Computed values

Q: What does transition-state theory on HSE06-D3(BJ)//r2SCAN+rVV10 give for the reaction [C2H3O2]* + Mo(PhEt)2 → [C2H3O2]Mo(PhEt)* + PhEt (Mo(PhEt)2 = bis(ethylbenzene)molybdenum) at a full inhibitor layer of acetic acid (bound by AcOH + OH* → C2H3O2* + H2O; 5.4 per nm²) on amorphous Al2O3 with 7.2 OH per nm² (1.11 nm² cell, gas at 10 Pa) (remark: not checked against measurements; an unconfirmed saddle; one patch of a glass that a learned potential made; the reference layer relaxed to a lower form; the slab has a lower form; with estimated vibrations)?
A: The activation energy of the reaction from the adsorbed state, from the local Arrhenius slope at 250 °C is 1.55 eV, the log10 of the rate constant from the adsorbed state in s⁻¹ at 250 °C is -2.0 and the log10 of the reaction probability at 250 °C is -14.2.

Q: What does transition-state theory on optB88-vdW//r2SCAN+rVV10 give for the reaction O-H* + Ru(cymene)(chd) → O-Ru(cymene)(chd·H)* (Ru(cymene)(chd) = (1,3-cyclohexadiene)(p-cymene)ruthenium) at a full inhibitor layer of bis(dimethylamino)dimethylsilane (bound by SiMe2(NMe2)2 + H* → SiC4H12N* + C2H7N; 2.1 per nm²), less one molecule per cell, on a-SiO2 (4.1 OH/nm²) (lateral cell area 1.45 nm², under 10 Pa of gas) (remark: not checked against measurements; one patch of a glass that a learned potential made; the reference layer relaxed to a lower form; the slab has a lower form; with estimated vibrations)?
A: The activation energy of the reaction from the adsorbed state, from the local Arrhenius slope at 250 °C is 0.82 eV, the log10 of the rate constant from the adsorbed state in s⁻¹ at 250 °C is 4.0, the log10 of the backward rate constant (s⁻¹) at 250 °C is 11.3 and the log10 of the forward rate per site in s⁻¹ at 250 °C, ignoring the reverse reaction is 0.6.

Q: What does transition-state theory on HSE06-D3(BJ)//r2SCAN+rVV10 give for the reaction O-H* + Hf(NEtMe)4 → O-Hf(NEtMe)3* + HNEtMe (Hf(NEtMe)4 = tetrakis(ethylmethylamido)hafnium) at a full inhibitor layer of aniline (bound by aniline + OH* → C6H6N* + H2O; 4.2 per nm²) on a-HfO2 (6.7 OH/nm²) (lateral cell area 1.19 nm², under 10 Pa of gas) (remark: not checked against measurements; a surface atom is drawn up, over an unknown barrier; an unconfirmed saddle; crowded by its periodic images; one patch of a glass that a learned potential made; with estimated vibrations)?
A: The activation energy of the reaction from the adsorbed state, from the local Arrhenius slope at 250 °C is 2.38 eV and the log10 of the rate constant from the adsorbed state in s⁻¹ at 250 °C is -13.6.

Task: estimate the transition-state theory on r2SCAN+rVV10 result for the reaction Ru(dmbd)(CO)3 → Ru(dmbd)(CO)2* + CO (Ru(dmbd)(CO)3 = tricarbonyl(2,3-dimethylbutadiene)ruthenium) on OH-terminated wz-CoO(0001), 5.7 bridge-bonded OH per nm², a model for cobalt's native oxide (lateral cell area 1.40 nm², under 10 Pa of gas) (remark: this method missed its lab check on sticking probabilities; a lower path may exist).
Answer: activation energy of the reaction from the adsorbed state, from the local Arrhenius slope at 250 °C 1.23 eV, log10 of the frequency factor for reaction of the adsorbed molecule in s⁻¹ at 250 °C 11.8, log10 of the rate constant from the adsorbed state in s⁻¹ at 250 °C 0.0, log10 of the backward rate constant (s⁻¹) at 250 °C 6.4 and log10 of the reaction probability at 250 °C -11.3

Q: What does transition-state theory on optB88-vdW//r2SCAN+rVV10 give for the reaction N-H* + HfCl4 → N-HfCl3* + HCl at a full inhibitor layer of benzenethiol (bound by PhSH + NH2* → C6H5S* + NH3; 3.4 per nm²) on amorphous Si3N4 with 4.3 NH2 and 4.3 NH per nm² (1.16 nm² cell, gas at 10 Pa) (remark: not checked against measurements; its edge-sharing tetrahedra may be unusually reactive; one patch of a glass that a learned potential made; the slab has a lower form; with estimated vibrations)?
A: The activation energy of the reaction from the adsorbed state, from the local Arrhenius slope at 250 °C is 1.65 eV, the log10 of the rate constant from the adsorbed state in s⁻¹ at 250 °C is -5.1, the log10 of the backward rate constant (s⁻¹) at 250 °C is 12.1 and the log10 of the reaction probability at 250 °C is -17.0.

Task: estimate the transition-state theory on r2SCAN+rVV10 result for the reaction Hf(OtBu)4 → C16H35HfO4* + H* (by C-H scission; Hf(OtBu)4 = tetrakis(tert-butoxo)hafnium) on clean Ru(0001) (lateral cell area 1.57 nm², under 10 Pa of gas) (remark: this method missed its lab check on sticking probabilities; with estimated vibrations).
Answer: activation energy of the reaction from the adsorbed state, from the local Arrhenius slope at 250 °C 0.46 eV, log10 of the frequency factor for reaction of the adsorbed molecule in s⁻¹ at 250 °C 13.2, log10 of the rate constant from the adsorbed state in s⁻¹ at 250 °C 8.7, log10 of the backward rate constant (s⁻¹) at 250 °C 5.0 and log10 of the reaction probability at 250 °C 0.0

Q: What does transition-state theory on r2SCAN+rVV10 give for the reaction HfCp(NMe2)3 → C11H22HfN3* + H* (by C-H scission; HfCp(NMe2)3 = (cyclopentadienyl)tris(dimethylamido)hafnium) at a full inhibitor layer of pyridine (bound by pyridine → C5H4N* + ½ H2; 4.7 per nm²), less one molecule per cell, on clean W(110) (lateral cell area 1.48 nm², under 10 Pa of gas) (remark: not checked against measurements; the inhibitors move aside, over an unknown barrier; with estimated vibrations)?
A: The activation energy of the reaction from the adsorbed state, from the local Arrhenius slope at 250 °C is 1.18 eV, the log10 of the frequency factor for reaction of the adsorbed molecule in s⁻¹ at 250 °C is 8.2, the log10 of the rate constant from the adsorbed state in s⁻¹ at 250 °C is -3.1 and the log10 of the reaction probability at 250 °C is -12.4.

Task: estimate the transition-state theory on optB88-vdW//r2SCAN+rVV10 result for the reaction [CH3O]* + Mo(NtBu)2(NMe2)2 → NMe2* + [CH3O]Mo(NtBu)2(NMe2) (Mo(NtBu)2(NMe2)2 = bis(tert-butylimido)bis(dimethylamido)molybdenum) at a full inhibitor layer of trimethoxy(propyl)silane (bound by Si(nPr)(OMe)3 → SiC5H13O2* + CH3O*; 1.7 per nm²) on bare TiN(100) slab (lateral cell area 1.78 nm², under 10 Pa of gas) (remark: not checked against measurements; a higher saddle may lie on the way; an unconfirmed saddle; its electronic state is in doubt; with estimated vibrations).
Answer: activation energy of the reaction from the adsorbed state, from the local Arrhenius slope at 250 °C 1.81 eV and log10 of the rate constant from the adsorbed state in s⁻¹ at 250 °C -8.9

Q: What does transition-state theory on rev-vdW-DF2//r2SCAN+rVV10 give for the reaction Mo(CO)6 → Mo(CO)5* + CO on Si0.5Ge0.5(100)-(2×1) with the dangling bond of each dimer atom saturated by one H (lateral cell area 1.22 nm², under 10 Pa of gas) (remark: this method missed its lab check on sticking probabilities; one random arrangement of the alloy)?
A: The activation energy of the reaction from the adsorbed state, from the local Arrhenius slope at 250 °C is 1.34 eV, the log10 of the rate constant from the adsorbed state in s⁻¹ at 250 °C is 0.8, the log10 of the backward rate constant (s⁻¹) at 250 °C is 5.1 and the log10 of the reaction probability at 250 °C is -13.5.

Task: estimate the transition-state theory on optB88-vdW//r2SCAN+rVV10 result for the reaction MoCl5 → MoCl4* + Cl* at a full inhibitor layer of acetic acid (bound by AcOH → C2H3O2* + ½ H2; 6.7 per nm²) on clean Cu(111) (lateral cell area 1.48 nm², under 10 Pa of gas) (remark: not checked against measurements; the adsorbed precursor is ionized, so this holds only at about one per cell; the inhibitors move aside, over an unknown barrier; with estimated vibrations).
Answer: activation energy of the reaction from the adsorbed state, from the local Arrhenius slope at 400 °C 1.38 eV, log10 of the rate constant from the adsorbed state in s⁻¹ at 400 °C 2.0 and log10 of the forward rate per site in s⁻¹ at 400 °C, ignoring the reverse reaction -3.0

Q: What does transition-state theory on rev-vdW-DF2//r2SCAN+rVV10 give for the reaction Mo(cht)(CO)3 → Mo(cht)(CO)2* + CO* (Mo(cht)(CO)3 = tricarbonyl(cycloheptatriene)molybdenum) at a full inhibitor layer of butylphosphonic acid (bound by BuPO3H2 → PC4H10O3* + ½ H2; 5.9 per nm²) on bare Mo(110) (1.54 nm² cell, gas at 10 Pa) (remark: not checked against measurements; a structure isn't fully relaxed; a surface atom is drawn up, over an unknown barrier; from a constrained structure, not a true saddle; with estimated vibrations)?
A: The activation energy of the reaction from the adsorbed state, from the local Arrhenius slope at 250 °C is 5.87 eV, the log10 of the rate constant from the adsorbed state in s⁻¹ at 250 °C is -46.8 and the log10 of the reaction probability at 250 °C is -61.7.

Task: estimate the transition-state theory on ωB97M-V//r2SCAN+rVV10 result for the reaction Si-H* + Hf(NEtMe)4 → Si-Hf(NEtMe)3* + HNEtMe (Hf(NEtMe)4 = tetrakis(ethylmethylamido)hafnium) on Si(100)-2×1:H, with a single H on every dimer atom (lateral cell area 1.18 nm², under 10 Pa of gas) (remark: r2SCAN+rVV10 missed its lab check on sticking probabilities; crowded by its periodic images).
Answer: activation energy of the reaction from the adsorbed state, from the local Arrhenius slope at 250 °C 0.86 eV, log10 of the rate constant from the adsorbed state in s⁻¹ at 250 °C 4.5, log10 of the backward rate constant (s⁻¹) at 250 °C 11.2 and log10 of the reaction probability at 250 °C -6.4